1. TiFeCuAl [F-43m], (110) surface, 12.4 Å film: EAM (force field) surface energy 1.4 J/m²
2. Cr [Im-3m], As substituting for Cr, 1 in 32: r2SCAN density of states within about 0.4 eV of the Fermi level 0.652 states/eV per atom
3. Sr2ScAgTe4 [P2/m]: WC (remark: doubtful: it includes the strain energy of another functional's geometry) formation energy -1.2 eV per atom
4. Ti2WAl (110) [Fm-3m], 8.9-Å-thick slab: HSE06 (remark: doubtful: it includes the strain energy of another functional's geometry) surface energy 2.4 J/m²
5. MgTiN2 (11-20) [R-3m], 10.5-Å-thick slab: HISS ionization energy 4.9 eV
6. MgPd14Sb [P4/mmm], In dopant on a Pd site (site 1 of 5), 1 of 28 replaced: HSE06 (remark: doubtful) substitution energy -2.3 eV
7. In3AlAs4 [R3m], neutral vacancy on the As sublattice (site 6 of 8), relative to the pure elements, supercell of 48 atoms: LDA (remark: doubtful: it includes the strain energy of another functional's geometry) formation energy 2.5 eV
8. ScZr2Fe [Pnma], (100) surface, 9.4 Å film: HSE03 (remark: doubtful: it includes the strain energy of another functional's geometry) surface energy 1.7 J/m²
9. RbSrCl3 [Pnma]: PBEsol lowest optical phonon at the zone centre (negative if imaginary) 22.63 cm⁻¹
10. RuNiAl12 [Amm2]: r2SCAN lattice constant a 8.765 Å, lattice constant b 7.468 Å, lattice constant c 6.502 Å
11. Ca2AgGaSe4 [I-42m]: optB88-vdW electron effective mass 0.20 electron masses
12. CoPd2Ni5 [Immm]: r2SCAN+rVV10 magnetic moment 0.8 μB per atom
13. IrCoGa2 [P4/mmm], (110) surface, 8.3 Å film: r2SCAN+rVV10 work function 4.9 eV
14. Y2AgSe [Cmcm]: HISS density of states within about 0.2 eV of the Fermi level 0.427 states/eV per atom
15. HfTiSi2 [C2]: SevenNet-0 (machine-learned potential) volume 16 Å³ per atom
16. rock-salt lead polonide (001), 9.9-Å-thick slab: r2SCAN calculated smallest direct gap 0.738 eV
17. TiIn, (001) film, about 10 Å thick ({10-10} on the underlying hexagonal axes): HSE06 (remark: doubtful: the cells may be in different spin or electronic states, so their differences needn't come from the stated change) work function 4.7 eV
18. Mg2YAg [Cmcm], Hf dopant on an Y site, 1 of 8 replaced: r2SCAN density of states within about 0.4 eV of the Fermi level 0.590 states/eV per atom
19. SnSiGe2 (010) [Pmc21], H-terminated 7.1 Å slab: PBEsol ionization energy 4.3 eV
20. KCuFCl2 [I4/mcm]: r2SCAN formation energy -1.7 eV per atom
21. NiV2Se4 [C2/m]: r2SCAN shortest distance between two atoms 2.405 Å
22. ZrWGe [Pnma], neutral He interstitial, 24-atom cell: PBEsol density of states within about 0.4 eV of the Fermi level 0.424 states/eV per atom
23. NaCd4P3 (11-20) [R-3m], 8.6-Å-thick slab: r2SCAN mean distance to the nearest neighbour 2.593 Å, distance between the film's outermost nuclei 7.141 Å, shortest distance between two atoms 2.461 Å
24. TaNb3Ni4 [I4mm]: LDA calculated band gap 0.0 eV
25. ZrPtSe2Te2 [P-3m1]: mBEEF density of states within about 0.4 eV of the Fermi level 0.294 states/eV per atom
26. MnNiV2O7 [C2]: HSE06 (remark: not the ground state; doubtful: it relaxed to a cell whose proportions differ from the given one's by over 8%) calculated band gap 3.0 eV
27. Cd3Hg2S4Te (010) [Imm2], 8.5-Å-thick slab: PBEsol electron affinity 4.5 eV
28. Zn2Al3 [P-3m1]: PET-OMAD-S (machine-learned potential) formation energy 0.0 eV per atom
29. Cd7ZnS2Se6 [Pm], neutral S vacancy (next to 4 Cd), 32-atom cell: HSE06 calculated widest gap near the Fermi level 1.822 eV, calculated gap between filled and empty levels 1.822 eV
30. ZrSn2S6 [P-31m], two-dimensional (2D) nanosheet, 3-layer slab: HSE06+D3 calculated band gap 1.8 eV
31. ScPtNiSn [F-43m], Zr dopant on a Sc site, 1 of 8 replaced: r2SCAN density of states within about 0.4 eV of the Fermi level 0.551 states/eV per atom
32. Mo2Re2S5Te3 [Pm]: rVV10 density of states within about 0.4 eV of the Fermi level 0.453 states/eV per atom